DFT results

HSE predicts that a neutral Hf vacancy (next to 2 C and 3 N) in Hf8C4N3 (C2/m) (30-atom cell) has a D(E) averaged from about 0.4 eV below to about 0.4 eV above EF of 0.178 states/eV per atom.